First-principles data

## RuNaF6 (space group R-3, No. 148), Fe at the Ru position (Fe_Ru), 1 in 4
HSE06 results
calculated energy separation between the highest filled and lowest empty states: 2.968 eV
total magnetic moment per cell: 12 μ_B
highest spin magnetic moment among all atomic sites: 2.696 μ_B

## Al3PtCa2 (space group P63/mmc, No. 194), neutral Ca vacancy (V_Ca), 36-atom cell
r2SCAN+SOC results
density of states N(E) averaged over approximately EF ± 0.4 eV: 0.362 states/eV per atom

## Ir7Y4Ge6 (space group Im-3m, No. 229), Sn at the Ge position (Sn_Ge), 16.7% Sn
r2SCAN+SOC results
density of states N(E) averaged over approximately EF ± 0.4 eV: 0.353 states/eV per atom

## WNb8(110) surface (space group I4/mmm, No. 139), 13.8 Å film
GAM results
work function Φ: 4.38 eV